First-principles data

* KNaCa$_2$I$_2$Br$_4$ (Amm2): MGGAC (remark: doubtful) reciprocal of the direction-averaged inverse hole effective mass 1.226 mₑ
* CdMg$_5$S$_5$Se (P3m1): PBEsol reciprocal of the direction-averaged inverse hole effective mass 0.659 mₑ, Hill-averaged shear modulus G$_H$ 17.29 GPa, aggregate Young's modulus Y (VRH) 47.05 GPa, elastic stiffness constant C$_{11}$ 81.40 GPa, elastic stiffness constant C$_{12}$ 48.28 GPa
* ZnSiN$_2$ (I$\bar{4}$2d): GLLB-SC reciprocal of the direction-averaged inverse hole effective mass 1.411 mₑ
* Ba3RaPd2O6 (C2): HSE06 (remark: doubtful) reciprocal of the direction-averaged inverse hole effective mass 1.649 mₑ